W2VTi in F-43m was studied in r2SCAN meta-GGA, where its DOS at E_F equals 0.75 per eV per atom. La3Cu2Sn2 in Immm was studied in r2SCAN meta-GGA, where its DOS at E_F equals 0.57 per eV per atom. Within r2SCAN meta-GGA, Ni2LuLaSi4 in Amm2 is found to have a DOS at E_F of 0.34 per eV per atom. Nb3TaC4 in Cmmm was studied in r2SCAN meta-GGA, where its DOS at E_F equals 0.33 per eV per atom. Ag2Pt7Y3 in R-3m was studied in r2SCAN meta-GGA, where its DOS at E_F equals 0.58 per eV per atom. ZnPtNiCa2 in Imm2 was studied in r2SCAN meta-GGA, where its DOS at E_F equals 0.45 per eV per atom. Within r2SCAN meta-GGA, ZnFeHf2 in P4/mmm is found to have a DOS at E_F of 0.50 per eV per atom. AgZn2Al in Pmm2 was studied in r2SCAN meta-GGA, where its DOS at E_F equals 0.25 per eV per atom. Within r2SCAN meta-GGA, NiTi2 in Fd-3m is found to have a DOS at E_F of 1.07 per eV per atom. Within r2SCAN meta-GGA, CrTiGeC in P-3m1 is found to have a DOS at E_F of 0.37 per eV per atom. HfScY2N4 in P2/m was studied in r2SCAN meta-GGA, where its DOS at E_F equals 0.14 per eV per atom. Tl3Ba in Cmcm was studied in r2SCAN meta-GGA, where its DOS at E_F equals 0.55 per eV per atom.